At the WC level, the (100) surface plane of TiVGeSi3 (C2, monoclinic) (6.3 Å thin film) shows an electron work function of 4.20 eV. According to PBEsol+D3(BJ), a sheet of LaI2 (I4/mmm) (3 layers) has an electron work function of 3.90 eV. At the revPBE level, the (001) surface plane of magnesium metasilicate (MgSiO3) (C2/m, monoclinic) (16.5 Å thin film) shows an ionization potential of 5.78 eV. According to LDA, the (100) surface plane of scandium tantalate (ScTaO4) (I-4m2, tetragonal) (5.9 Å thin film) (remark: doubtful: it includes the strain energy of another functional's geometry) has a surface energy γ of 1.20 J/m2. At the HSEsol level, Rb4GaVF12 (P-3m1) shows a calculated width of the largest electronic gap close to EF of 2.861 eV and a calculated occupied-unoccupied gap of 2.861 eV. At the PBEsol level, a neutral S vacancy (next to 2 Sn and 1 Ti) in TiSn3S4Se4 (C2/m) (24-atom cell, from the pure elements) shows a defect formation energy of 0.96 eV. According to PBE0@PBE, the (10-11) surface of Li2HfN2 (P-3m1) (10.0 Å film) has an ionization potential of 4.59 eV. At the PBEsol level, the (100) surface plane of FePd2Ni4 (C2/m, monoclinic) (12.7 Å thin film) shows a surface energy γ of 2.19 J/m2. At the PBEsol level, the (111) surface plane of PtAg3 (Pm-3m, cubic) (6.9 Å thin film) shows a surface energy γ of 1.20 J/m2. At the MACE-MPA-0+D3(BJ) (machine-learned potential) level, the (11-20) surface plane of Al3NP2 (P3m1, trigonal) (3.6 Å thin film) shows a surface energy γ of 0.74 J/m2. At the r2SCAN level, TiCo2NiSi2 (Pmc21, orthorhombic) shows an average DOS within approximately ±0.4 eV of the Fermi level of 0.625 states/eV per atom. At the PBE0@PBE level, the (10-10) surface of Al2GaB3N3P3 (P31m) (4.8 Å film) shows a calculated band gap of 3.03 eV.